Calculated properties

According to HSE06, as a correction to r2SCAN+rVV10, a (100)-oriented GeSi2O6 surface [#62] (against: GaAs) has an ionisation energy by HSE06 of 9.74 eV and an electron affinity by HSE06 of 3.74 eV. According to HSE06, as a correction to r2SCAN+rVV10, a (11-20)-oriented InAlSe3 surface [#169] (against: water) (remark: about 0.4 eV less on a face of like energy) has an ionisation energy by HSE06 of 6.46 eV and an electron affinity by HSE06 of 3.81 eV. At the HSE06, as a correction to r2SCAN+rVV10 level, a (0001)-oriented ZnNiO3 surface [#148] shows an ionisation energy by HSE06 of 7.66 eV and an electron affinity by HSE06 at the most stable face of 5.07 eV. At the HSE06, as a correction to r2SCAN+rVV10 level, a (100) slab of In(SeO4)(OH) [#2] (remark: about 0.9 eV less on a face of like energy) shows an ionisation energy by HSE06 of 10.76 eV and an electron affinity by HSE06 at the most stable face of 5.90 eV. According to HSE06, as a correction to r2SCAN+rVV10, a (010)-oriented K2CuAlAs2 surface [#72] has an ionisation energy by HSE06 of 1.53 eV and an electron affinity by HSE06 at the most stable face of 0.05 eV. According to HSE06, as a correction to r2SCAN+rVV10, a (11-4)-oriented PbZn(BO3)2 surface [#13] (remark: about 0.4 eV less on a face of like energy) has an ionisation energy by HSE06 of 8.37 eV and an electron affinity by HSE06 at the most stable face of 5.68 eV. At the HSE06, as a correction to r2SCAN+rVV10 level, a (10-10)-oriented GeSi15C16 surface [#156] (against: water) shows an ionisation energy by HSE06 of 5.80 eV and an electron affinity by HSE06 of 2.99 eV. At the HSE06, as a correction to r2SCAN+rVV10 level, a (010)-oriented InNHBr surface [#31] (against: water) shows an ionisation energy by HSE06 of 7.17 eV and an electron affinity by HSE06 of 4.55 eV. According to HSE06, as a correction to r2SCAN+rVV10, a (110)-oriented In3AlAs4 surface [#215] has an ionisation energy by HSE06 of 5.40 eV and an electron affinity by HSE06 at the most stable face of 4.17 eV. At the HSE06, as a correction to r2SCAN+rVV10 level, a (001)-oriented Cs3Li2CuTe3 surface [#67] shows an ionisation energy by HSE06 of 2.26 eV and an electron affinity by HSE06 at the most stable face of -0.07 eV. According to HSE06, as a correction to r2SCAN+rVV10, a (11-2)-oriented KSrBi(BO3)2 surface [#11] (against: Si) has an ionisation energy by HSE06 of 5.25 eV and an electron affinity by HSE06 of 1.09 eV. At the HSE06, as a correction to r2SCAN level, a (001)-oriented RaBa12O6(O2)7 surface [#139] shows an ionisation energy by HSE06 of 3.14 eV and an electron affinity by HSE06 of 0.21 eV. According to HSE06, as a correction to r2SCAN+rVV10, a (11-20)-oriented barium hexafluorostannate surface [#148] (against: Si) has an ionisation energy by HSE06 of 11.12 eV and an electron affinity by HSE06 of 3.28 eV. According to HSE06, as a correction to r2SCAN+rVV10, a (0001)-oriented CuCd(OH)Cl2 surface [#164] has an ionisation energy by HSE06 of 8.88 eV and an electron affinity by HSE06 at the most stable face of 7.30 eV. According to HSE06, as a correction to r2SCAN, a (131)-oriented Na3YIn2S6 surface [#12] (against: water) has an ionisation energy by HSE06 of 6.04 eV and an electron affinity by HSE06 of 2.96 eV. At the HSE06, as a correction to r2SCAN+rVV10 level, a (011) slab of alpha-LiUO2(AsO4) [#2] shows an ionisation energy by HSE06 of 9.15 eV. According to HSE06, as a correction to r2SCAN+rVV10, a (111)-oriented Rb2LiCuSeS surface [#25] (remark: a learned potential puts a cut that couldn't be used 0.09 J/m² lower) has an ionisation energy by HSE06 of 3.73 eV and an electron affinity by HSE06 at the most stable face of 1.54 eV. According to HSE06, as a correction to r2SCAN+rVV10, the (110) surface of BaCdSiSe4 [Ama2] (against: water) has an ionisation energy by HSE06 of 6.23 eV and an electron affinity by HSE06 of 3.18 eV. According to HSE06, with the vacuum from r2SCAN+rVV10, the (0001) surface of Nb2O3(SO4)2 [R32] has an ionisation energy by HSE06 of 10.59 eV and an electron affinity by HSE06 at the most stable face of 6.83 eV. At the HSE06, as a correction to r2SCAN+rVV10 level, a (100)-oriented LiCuSiS3 surface [#4] (against: water) shows an ionisation energy by HSE06 of 5.80 eV and an electron affinity by HSE06 of 2.71 eV. At the HSE06, as a correction to r2SCAN+rVV10 level, a (100)-oriented HfNF surface [#59] (atoms: as cut) shows an ionisation energy by HSE06 of 4.53 eV and an electron affinity by HSE06 of 1.07 eV. At the HSE06, as a correction to r2SCAN+rVV10 level, a (0001)-oriented aluminum monotelluride surface [#187] shows an ionisation energy by HSE06 of 4.78 eV and an electron affinity by HSE06 of 3.56 eV. According to HSE06, as a correction to r2SCAN+U+rVV10, a (001)-oriented NiSe2O7 surface [#4] has an ionisation energy by HSE06 of 9.85 eV and an electron affinity by HSE06 at the most stable face of 5.36 eV. According to HSE06, as a correction to r2SCAN+rVV10, a (111)-oriented LuBiO4 surface [#14] (remark: about 0.5 eV less on a face of like energy; a learned potential puts a cut that couldn't be used 0.32 J/m² lower) has an ionisation energy by HSE06 of 7.51 eV and an electron affinity by HSE06 at the most stable face of 5.07 eV. According to HSE06, as a correction to r2SCAN+rVV10, a (010)-oriented bismuthyl nitrate surface [#54] has an ionisation energy by HSE06 of 9.51 eV and an electron affinity by HSE06 at the most stable face of 5.39 eV. According to HSE06, as a correction to r2SCAN+rVV10, the (001) surface of Cs2Li5SbTe2 [I4/mmm] has an ionisation energy by HSE06 of 1.51 eV and an electron affinity by HSE06 at the most stable face of -0.44 eV. At the HSE06, as a correction to r2SCAN+rVV10 level, a (10-1)-oriented YSnF7 surface [#4] (against: CdTe) (remark: the crystal distorts in a learned potential) shows an ionisation energy by HSE06 of 11.71 eV and an electron affinity by HSE06 of 4.49 eV. At the HSE06, as a correction to r2SCAN+rVV10 level, a (110)-oriented clinoenstatite-type magnesium metagermanate surface (remark: about 0.3 eV less on a face of like energy) shows an ionisation energy by HSE06 of 8.15 eV and an electron affinity by HSE06 of 3.60 eV. At the HSE06, as a correction to r2SCAN level, a (10-1)-oriented ThZr2O6 surface [#12] (against: GaN) shows an ionisation energy by HSE06 of 7.68 eV and an electron affinity by HSE06 of 1.50 eV. At the HSE06, as a correction to r2SCAN+rVV10 level, the (11-20) surface of 4H-SiC [P63mc] shows an ionisation energy by HSE06 of 6.44 eV and an electron affinity by HSE06 at the most stable face of 3.29 eV. Measurements on SiC (4H, P63mc) find an electron affinity of 3.6 eV. Measurements on SiC (phase not stated) find an ionisation energy of 6.5 eV (approximate value). According to HSE06, as a correction to r2SCAN+rVV10, a (0001)-oriented Ag2HfCl6 surface [#162] has an ionisation energy by HSE06 of 7.90 eV and an electron affinity by HSE06 of 3.88 eV. At the HSE06, as a correction to r2SCAN level, the (102) surface of ScGaO3 [Pnma] (against: SiC) (remark: about 0.6 eV less on a face of like energy) shows an ionisation energy by HSE06 of 8.53 eV and an electron affinity by HSE06 of 2.31 eV.